formula & system & theory & remark & result \\
\hline
the aqueous cleavage of the Si-N bond of Si(NH2)2(OH)-NHSiH3 (a cluster model of silicon nitride) by HF with H3PO4 & 3 further explicit waters, etchant at 1 mol/L, its parts already together, associative path & LC-ωPBE-D3(BJ)/SMD//B3LYP-D4 & this method missed its lab check; the vibrations don't confirm a saddle & Gibbs energy of the first transition state relative to the separated reactants (Si-F forms, 25 °C) 10.8 kJ/mol \\
the aqueous cleavage of the Ge-Si bond of GeH2(SiH3)-SiH3 (a cluster model of SiGe) by water (helped by F⁻) & 3 further explicit waters, etchant at 1 mol/L, direct path with no adduct & r2SCAN-D4/SMD//B3LYP-D4 & this method missed its lab check; no saddle was found, so a constrained structure stands in for it & Gibbs energy of the first transition state relative to the separated reactants (Ge-O forms, Ge-Si breaks and H transfer, 25 °C) 176.0 kJ/mol \\